r²SCAN gives B1 Ga1 N4 Y2 (space group Pm) an electron band mass of 0.92 m0.

r2SCAN+rVV10 predicts that Hg1 Pb4 S6 Sn1 (space group P-3m1) has an electron band mass of 0.18 m0.

GGA-PBE predicts that SiO2 (space group I4/mmm) (+1.5% biaxial strain in the (001) plane) has an electron band mass of 0.58 m0. As measured, SiO2 (amorphous) has an electron mass of 0.5 m_e (film, tunnelling effective mass, thermally grown thin oxide, Fowler-Nordheim tunnelling).

PET-MAD-S 1.6 (machine-learned potential) gives CsAlH4 (space group Cmc21) a softest optical mode frequency at q = 0 (negative if unstable) of -344.1 cm-1.

r²SCAN gives Al3 N6 Sc2 Y1 (space group Amm2) an enthalpy of formation of -1.55 eV atom⁻¹.

PBE+D3 predicts that K3 P1 (space group P63/mmc) (sheared by +5.4% between the [1-100] and [0001] axes) has a calculated E_gap of 0.23 eV.

GGA-PBEsol gives B2 Hf1 V1 (space group Pmn21) an atomic volume of 10.8 A^3/atom.

vdW-DF-C09 predicts that GaSb3SeTe5 (space group Pm) (on the lattice of InSb3SeTe5) (remark: doubtful: the cells may differ in a second way, such as a distortion that only some of them made, so their differences needn't come from the stated change) has a calculated E_gap of 0.00 eV.

GFN1-xTB (tight binding) predicts that W3SnSe8 (space group Pmm2) has a calculated E_gap of 0.00 eV.

rVV10 predicts that WHfSe2Te2 (space group P-6m2) has a DOS within ~0.2 eV of E_F of 0.372 states/eV per atom.

optB86b-vdW gives Ta3WO8 (space group Cmmm) a DOS within ~0.4 eV of E_F of 0.422 states/eV per atom.

SevenNet-l3i5 (machine-learned potential) predicts that N3 Nb2 Ta1 (space group Amm2) has an enthalpy of formation of -1.14 eV atom⁻¹.

rVV10 predicts that a nanosheet of As3 Bi2 Br3 Ga2 (cell parameters taken from Bi2In2As3Br3) has a mean distance to the closest neighbouring atom of 2.593 Å, a distance between the outermost atomic planes of 7.808 Å and an average Ga-site bond length (6 nearest neighbors) of 2.887 Å.

SevenNet-l3i5 (machine-learned potential) predicts that C1 Si6 Sn1 (space group P-42m) (ε_biax = -0.5% in the (001) plane) has a strain-induced change in total energy of 0.340 meV/atom and an avg. in-plane stress (+ = tension) of -0.564 GPa.

GGA-PBE predicts that Bi1 Ga1 Mn6 (space group P-6m2) (uniaxially strained by +1.6% along [0001]) has an atomic volume of 13.7 A^3/atom.

GGA-PBE predicts that As3 Ga1 In2 (space group I-4m2) (-2.4% equibiaxial strain in (001), other strain components zero) has a strain-induced change in total energy of 13.27 meV/atom and an avg. in-plane stress (+ = tension) of -3.202 GPa.